First-principles data

We ran transition-state theory on r²SCAN+rVV10 on the reaction Hf-O + NH3 → Hf-NH2 + H-O of one molecule with one Hf-O bond in amorphous phase of Hf<sub>2</sub>Si<sub>2</sub>O<sub>5</sub>N<sub>2</sub> (attack on the Hf of an HfO6 unit at one 2.02 Å bond chosen for a low saddle point, leaving O shared by 2 Hf with a bridging angle of 104°) (remark: not checked against measurements; a learned potential made the glass; other bonds change too; the search is unsure in glasses with a metal; includes the molecule's move from another atom, where it may react more easily; rough, as the saddle's unstable mode wasn't resolved; no tunnelling or back reaction) and found that its decadic logarithm of the rate coefficient in s⁻¹ for a molecule in the site neighbouring the bond at 400 °C is 11.0 and its decadic logarithm of the rate coefficient in s⁻¹ for a molecule in the site neighbouring the bond at 900 °C is 11.9.
When He migration by the interstitial mechanism in Ni3Al [Pm-3m] (at the highest saddle for diffusion in three dimensions, He next to 1 Ni and 1 Al) is calculated with r2SCAN (remark: run without spin, though r2SCAN would give the crystal moments), the lower He vibrational frequency ħω normal to the jump path in a rigid host lattice is 45 meV and the upper local-mode energy ħω_⊥ of helium transverse to the path (frozen host) is 91 meV.
We ran PBEsol ΔSCF on r²SCAN geometries on a pair made of magnesium substituting for aluminum and an oxygen monovacancy in rhombohedral LaAlO<sub>3</sub> [#167] (charge -1, atom: Al with 5 O at 1.91 Å, 1.9 Å from the defect) (remark: such values missed their lab check, which had only other elements) and found that its Al 2p core-electron binding energy shift (ΔCEBE) relative to the pristine lattice is -0.55 eV.
We ran optB88-vdW//rev-vdW-DF2 on H<sub>2</sub>_ad on the Al<sub>3</sub>Sc(111) facet terminated by both Al and Sc and already bearing Cl adatoms at an areal density of 8.6 nm⁻² (in-plane cell area 1.16 nm²) (remark: the same calculation in rev-vdW-DF2 missed its lab check on clean surfaces) and found that its energy of adsorption (negative = exothermic) is -0.08 eV.
We ran ωB97X-D3(BJ) on the WO<sub>2</sub>(CH<sub>3</sub>O)Cl···CH<sub>3</sub>OH precursor complex on the gas-phase protolysis pathway to WO<sub>2</sub>(CH<sub>3</sub>O)<sub>2</sub> + HCl (singlet spin state) and found that its distance between the W and Cl atoms whose bond is broken in the reaction is 2.35 Å, its Mayer bond order of the W–Cl bond broken in the reaction is 0.89, its distance between the H and O atoms whose bond is broken in the reaction is 0.97 Å, its Mayer bond order of the H–O bond broken in the reaction is 0.94, its separation of the tungsten and oxygen atoms between which the reaction forms a bond is 2.27 Å and its Mayer bond order of the new W–O bond made by the reaction is 0.34.
When a pair made of antimony on a lattice site and a vacancy in Ge-I (at the measured lattice, charge 0, spin 1/2, about Cs symmetry, nucleus: Ge with 3 Ge at 2.47 to 2.57 Å, 3.64 Å from the atom with the most spin, mean of 2 alike) is calculated with HSE06, the Voronoi atomic spin population ρ is 0.016 electrons, the atomic s spin population ρ<sub>s</sub> (PAW sphere) is 0.004 electrons and the d-orbital spin population in the atom's PAW sphere is 0.002 electrons.
When an In atom (bonded to 5 O; 3.71 Å from the defect) at interstitial H (charge -1; as H on metal; nearest metals Zn at 1.6 Å, In at 1.9 Å, Ga at 2.8 Å, In at 2.9 Å and Ga at 3.0 Å) in amorphous oxide with a metal composition of In:Ga:Zn = 4:1:1 is calculated with LAK on r²SCAN geometries (remark: such values missed their lab check, which had only other elements; a learned potential made the glass; usually not the lowest form at this charge; includes a lasting rearrangement of the glass), the ¹¹⁵In quadrupolar coupling constant C_Q is -259 MHz.
When an O atom (bonded to O, and to W of the surface) of intact adsorbed O2 on uncovered (110) face of tungsten (surface coverage 0.88 nm⁻²) is calculated with r²SCAN on r²SCAN+rVV10 geometries (remark: at best metastable, as a reacted form is lower), the ground-state QTAIM charge of O is -0.53 e, the Bader charge of O with the core hole (hole charge included) is -0.40 e and the Bader electrons gained by the adsorbate upon core-hole creation (overestimates the charge transfer) is 0.87.
When the reaction Zn* + F* + SiBr4(g) → ZnBr* + SiFBr3(g) at the added Zn atom (originally bonded to 5 F) on ZnF<sub>2</sub>(110) with an extra ZnF<sub>2</sub> formula unit (surface area of 1.65 nm² per cell) is calculated with rev-vdW-DF2//r²SCAN+rVV10 (remark: not checked against measurements), the reaction energy of the ligand's uptake is -1.07 eV.
We ran r²SCAN-D4//ωB97X-D3(BJ) on the product complex of the gas-phase protolysis Rh(CH2CHCHCH2)Cp + CH3SH → Rh(CH2CHCHCH2)(CH3S) + CpH (singlet) (remark: not checked against measurements) and found that its ΔH(298 K) relative to separated reactants is 10.4 kJ mol⁻¹.
We ran r²SCAN on HSE06 geometries on palladium substituting for silicon in zincblende Si<sub>0.5</sub>Ge<sub>0.5</sub> [#216] (an ordered alloy, charge +1, spin 1/2, about C3v symmetry, nucleus: Ge with 4 Si at 2.40 to 2.41 Å, 7.96 Å from the atom with the most spin, mean of 3 alike) (remark: sensitive to the k-mesh) and found that its Voronoi atomic spin population ρ is 0.012 electrons.
We ran r2SCAN on a Ga atom (bonded to 5 O; 3.68 Å from the defect) at an O vacancy (charge +2; the missing O was bonded to 1 In, 2 Ga and 1 Zn; nearest metals Zn at 2.2 Å, Ga at 2.3 Å, Ga at 2.4 Å, In at 2.5 Å and Zn at 3.4 Å) in amorphous oxide with a metal composition of In:Ga:Zn = 3:1:2 (remark: such values missed their lab check; a learned potential made the glass) and found that its quadrupole interaction constant C_Q of the ⁷¹Ga nucleus is 14.3 MHz and its asymmetry parameter η of the electric field gradient tensor is 0.64.
When a C atom (in C12H10Co2O6; bonded to O and Co; one of 5 alike) of reacted dicobalt hexacarbonyl tert-butylacetylene (rearranged) on bare monoclinic ZrO2(-111) (coverage 0.75 per nm²) is calculated with HSE06 ΔSCF on r²SCAN+rVV10 geometries (remark: not checked against measurements; other products may be lower; less sure, as electrons probably drifted into a level that the hole pulls down), the core-level C 1s binding-energy shift (relative to C bonded to O and Co in gaseous CCTBA, a mean over 6 such atoms) is -0.19 eV.
When F on O's site next to Ti on Hf's site in HfSiO4 [I41/amd] (charge 0, spin 1/2, about Cs symmetry, nucleus: Si with 4 O at 1.62 to 1.63 Å, 3.45 Å from the atom with the most spin) is calculated with HSE06, the Voronoi atomic spin population ρ is 0.001 electrons, the atomic s spin population ρ<sub>s</sub> (PAW sphere) is 0.001 electrons and the atomic p spin population ρ<sub>p</sub> (PAW sphere) is 0.001 electrons.
When bond scission in adsorbed CH<sub>3</sub>CCHC(CH<sub>2</sub>)O yielding CH<sub>2</sub>CCHC(CH<sub>2</sub>)O* + H* on the Ni/Si termination of NiSi(010) (Miller indices for b < a < c) is calculated with optB88-vdW//rev-vdW-DF2 (remark: not checked against measurements), the reaction energy for separately adsorbed reactants and products is 0.06 eV.
When the reaction Al-O + HF → Al-F + H-O of one molecule with one Al-O bond in amorphous phase of MgAl<sub>2</sub>O<sub>4</sub> (search over bonds of this kind, lowest result) is calculated with r²SCAN+rVV10 (remark: this method missed its lab check on reaction energies; a learned potential made the glass; the search is unsure in glasses with a metal; the attacked bond doesn't fully break; includes a lasting rearrangement of the glass), the Δ<sub>r</sub>E relative to the infinitely separated molecule and glass, negative if exoergic is -2.19 eV.
When the tungsten interstitial in ordered In<sub>0.25</sub>Al<sub>0.75</sub>P [#215] (ordered alloy) is calculated with HSE06 (remark: a lower state may be missing; this method missed its lab check on levels), the PL FWHM (300 K, hole capture, initial charge 0) is 0.24 eV.
We ran RPBE on adsorbed Zn cluster of size n = 4 on Co(0001) (unreacted with the surface) (remark: the same calculation in r2SCAN+rVV10 missed its lab check; a larger cell may hold a lower, longer shape) and found that its E(heaped or upright) − E(flat-lying) is 0.46 eV.
When a Ge dangling bond bonded to two Si atoms and one Ge atom near the interface between SiO<sub>2</sub> and fully relaxed Si<sub>0.5</sub>Ge<sub>0.5</sub>(001) (0.5 Å into the Si0.5Ge0.5 from interface 2, total charge -1, reaction: Ge-H + H in a bond of the channel → bare Ge + H2) is calculated with r²SCAN + transition-state theory with a kT/h prefactor (remark: one path at one site in one model; the bonds that change differ from those named; may include a change elsewhere in the stack; the same calculation in HSE06 missed its lab check), the base-10 logarithm of the zero-point-corrected forward rate in s⁻¹ at 125 °C is 1.9, the base-10 logarithm of the zero-point-corrected forward rate in s⁻¹ at 400 °C is 6.6, the common logarithm of the zero-point-corrected back-reaction rate in s⁻¹ at 125 °C is -4.5 and the common logarithm of the zero-point-corrected back-reaction rate in s⁻¹ at 400 °C is 2.8.
When a Zn atom (bonded to 4 O; 3.13 Å from the defect) at an O vacancy (charge +2; the missing O was bonded to 2 Ga and 2 Zn; nearest metals Zn at 2.1 Å, Ga at 2.2 Å, Ga at 2.5 Å, Zn at 2.6 Å and Zn at 3.1 Å) in amorphous gallium zinc oxide with an atomic Ga:Zn ratio of 1:2 is calculated with HSE06 on r²SCAN geometries (remark: such values missed their lab check; a learned potential made the glass; includes a lasting rearrangement of the glass), the ⁶⁷Zn quadrupole coupling constant (C_Q) is 24.0 MHz.
We ran CCSD(T)//ωB97X-D3(BJ) on the gas-phase dissociative ionization e⁻ + MoCpH(CO) → MoCp(CO)⁺ + H + 2 e⁻ (remark: not checked against measurements; some of this molecule's thresholds have a large triples correction) and found that its thermochemical threshold at 0 K is 9.28 eV.
We ran LDA on polar orthorhombic (Pca21) Hf0.5Zr0.5O2 with Al on 6.25% of the cation sites and Cl on 3.12% of the anion sites (stress-free, one quasi-random Hf15Zr15Al2O62Cl2 cell, single domain, axis 1 the long one and 3 along the polarization as counted from fluorite) (remark: not checked against measurements; uncertain, as one strain is very soft) and found that its piezoelectric modulus d<sub>33</sub> is -3.2 pm/V, its piezoelectric modulus d<sub>31</sub> is -3.9 pm/V, its piezoelectric modulus d<sub>32</sub> is -2.7 pm/V, its piezoelectric modulus d<sub>15</sub> is -4.4 pm/V and its piezoelectric modulus d<sub>24</sub> is 6.9 pm/V.
When an ordered monolayer of the phosphonic acid C4H11O3P (R-PO(OH)2 → RPO3H* + ½ H2, R = butyl) on clean Cu(110) single-crystal surface (molecules packed at 4.46 per nm², 2 to a cell) is calculated with rev-vdW-DF2 (remark: not checked against measurements; a thicker slab binds a little more weakly), the monolayer formation energy per molecule from the uncoated substrate and the vapor (negative values favorable) is -2.23 eV and the reaction energy per unit area relative to the uncoated surface and gas-phase molecules (negative = favorable) is -9.9 eV/nm².
We ran HSE06 on a pair made of antisite silicon on the carbon sublattice and a carbon monovacancy in 4H-SiC (h and k C sites, moment 1 μB for q = +1 and 0 μB for q = 0, metastable structure for q = +1) and found that its (+/0) CTL above the VBM is 1.26 eV and its (+/0) CTL below the CBM is 1.88 eV.